Computed values

crystal  symmetry  theory  formation energy relative to the convex hull [meV atom⁻¹]  cohesive energy per atom [eV/atom]  ρ [g/cm³]  DFT+SOC formation energy [eV/atom]
BCaFO3Ra  #8  r2SCAN meta-GGA  0.0  6.04  5.37  -3.307